Q: What does r²SCAN give for near-interfacial V_O in an amorphous La2O3/SiO2 bilayer, both layers amorphous (z = 6.1 Å into a-La2O3 (z = 0 at interface 1), bonding neighbors: 4 La) (remark: one site in one model; the glass itself may hold the carrier; a lower electronic state wasn't relaxed; includes a wider rearrangement of the stack; the same calculation in HSE06 missed its lab check)?
A: The transition level above valence band of amorphous La2O3 (0/-1) is 3.20 eV.